Simulation summary

crystal & case & method & remark & shortest Zr–O bond length [Å] & maximum Zr–O bond length [Å] & zirconium–hydrogen bond length [Å] \\
\hline
clean monoclinic ZrO$_{2}$(-111) slab & surface Zr atom (bonded to 6 O and H; 1.4 Å below the adsorbate-free surface's top heavy atom) beside intact adsorbed SiHMe3, θ = 0.75 nm⁻² & r2SCAN+rVV10 & at best metastable, as a reacted form is lower & 2.05 & 2.20 & 2.21 \\